First-principles data

Q: What does DFT-LDA give for the Tl$_2$HgGeTe$_4$ (0 0 1) surface (I-42m, no. 121) (10.5 Å slab) (remark: doubtful: it includes the strain energy of another functional's geometry)?
A: The specific surface energy is 0.6 J/m^2.

Task: estimate the r2SCAN meta-GGA result for the (001) surface of Mg4Co (C2/c) (3.9 Å film) (remark: doubtful: it includes the strain energy of another functional's geometry).
Answer: specific surface energy 0.9 J/m^2

Task: estimate the optPBE-vdW result for the Mg$_3$Au$_2$Zn$_2$ (1 0 0) surface (Cmmm, no. 65) (10.1 Å slab).
Answer: specific surface energy 0.9 J/m^2

Q: What does HISS give for the ordered Mg$_{0.5}$Hg$_{0.5}$S (0 1 0) surface (Cm, no. 8) (7.6 Å slab) (remark: doubtful: it includes the strain energy of another functional's geometry)?
A: The specific surface energy is 0.3 J/m^2.